Computed values

compound, space group, case, functional, density of states N(E) averaged over approximately EF ± 0.4 eV [states/eV per atom]
rock-salt InP, Fm-3m, "Ir substituting for In, 25% Ir", GGA-PBEsol, 0.436